[PBEsol on r2SCAN geometries] CdS (P63mc, hexagonal), 1/3[2-1-10](0001) slip, shuffle set (remark: not checked against measurements): unstable stacking energy, atoms relaxed laterally as well as along the fault normal = 475 mJ/m²
[LDA on r2SCAN geometries] Si (Fd-3m, cubic), 1/2[1-10](111) slip, shuffle set, 2% biaxial compressive strain in the slip plane (remark: not checked against measurements): γus (normal relaxation only) = 1395 mJ/m²